Calculated properties

Q: What does r2SCAN+rVV10 give for chalcopyrite GaCuTe$_{2}$?
A: The density is 5.99 g/cc, the E$_{compound}$ − E$_{competing}$ phases is -33 meV atom⁻¹ and the cohesion energy is 3.36 eV atom⁻¹.
When GaCuTe2 (I-42d) is measured, the density is 5.99 g/cm³ (chalcopyrite) and the cohesive energy is 3.239 eV per atom (heat of atomization).

Q: What does r2SCAN+U give for orthorhombic CoLa$_{2}$O$_{4}$ (Cmce, no. 64)?
A: The transport spin polarization for the optimal current direction is 0.0 %, the maximum altermagnetic spin splitting is 0.00 eV, the average AM spin splitting is 0.000 eV and the energy of the lowest non-altermagnetic order relative to the lowest altermagnetic order is -0.2 meV per magnetic atom.